Formula & Space group & System & Theory & Remark & log₁₀ c$_{v}$ for 50% Ar trapping at 100 °C (c$_{v}$ in vacancies per host atom) & log₁₀ c$_{v}$ for 50% Ar trapping at 400 °C (c$_{v}$ in vacancies per host atom) & log₁₀ c$_{v}$ for 50% Ar trapping at 800 °C (c$_{v}$ in vacancies per host atom) \\
\hline
Pd & Fm-3m & Ar trapped at a vacancy & r2SCAN+rVV10 on rescaled r2SCAN geometries & not checked against measurements; run without spin, though r2SCAN would give the crystal moments; the small cell strains the interstitial, raising its energy & -70.4 & -38.4 & -23.6 \\
orthorhombic Ni$_{2}$Si & #62 & Ar bound to the Ni vacancy, lowest in energy of the symmetry-distinct Ni sites & r2SCAN+rVV10 on rescaled r2SCAN geometries & not checked against measurements; the whole cell distorts with the interstitial, so it may depend much on the cell's size; the small cell strains the interstitial, raising its energy; includes the vacancy's move to another kind of site & -43.7 & -24.2 & -15.2 \\
TiSi2 & Fddd & Ar trapped at a vacancy of Ti & r2SCAN meta-GGA & not checked against measurements; the small cell strains the interstitial, raising its energy & -40.9 & -23.0 & -14.7 \\
RhSi & Pnma & Ar trapped at a vacancy of Si & RPBE on rescaled r2SCAN geometries & not checked against measurements; the small cell strains the interstitial, raising its energy & -58.9 & -32.8 & -20.7 \\